r2SCAN with HSE06's shift gives amorphous Si57Ge43 oxide (remark: a learned potential made the glass) a calculated E_g (Tauc) of 5.870 eV and a n (λ = 633 nm) of 1.528.
r2SCAN with HSE06's shift gives Te42Sb38As20 glass (remark: a learned potential made the glass) a n (λ = 1550 nm) of 5.126.